Calculated properties

TiTaGe₂Si₂ (100) (C2, monoclinic), slab thickness = 10.6 Å by PET-MAD-S 1.6 (machine-learned potential) → surface energy 1.80 J m⁻²
CoCuAl (110) (F-43m, cubic), slab thickness = 3.9 Å by PBEsol → surface energy 1.42 J m⁻²
stishovite (silicon dioxide), (100) surface, slab thickness = 8.4 Å by PBEsol → surface energy 1.29 J m⁻²; vs experiment: SiO2 (amorphous): mean surface energy = 0.259 J/m² (296 K, surface enthalpy, dried precipitated silica gel, heat of solution calorimetry)
MoAg (P21/m), (010) surface, 12.3 Å film by r²SCAN+SOC (remark: doubtful: it includes the strain energy of another functional's geometry) → surface energy 1.94 J m⁻²
LiPd (P-6m2), (11-20) surface, 8.2 Å film by LDA (VWN) (remark: doubtful: it includes the strain energy of another functional's geometry) → surface energy 1.53 J m⁻²
gallium(III) nitride (11-20) (R-3m, rhombohedral), slab thickness = 9.4 Å by LDA (remark: doubtful: it includes the strain energy of another functional's geometry) → surface energy 1.90 J m⁻²
WMo (Cmmm), (010) surface, 9.0 Å film by EAM (force field) → surface energy 2.38 J m⁻²
zincblende cadmium telluride (110), slab thickness = 4.7 Å by vdW-DF-C09 → surface energy 0.38 J m⁻²